Compound  Case  Theory  Length of the breaking C-C bond at the TS [Å]  Magnitude of the imaginary frequency at the transition state in the rigid-slab approximation [cm⁻¹]  net atomic Bader charges summed over the adsorbate in the transition state [e]  ΔZPE‡ (forward) [eV]
CH3CO(a) → CH3(a) + CO(a) on oxygen-precovered rhodium (111) at 11.9 O nm⁻²  slab cell with a surface area of 1.01 nm²  rev-vdW-DF2  1.99  363  0.08  -0.05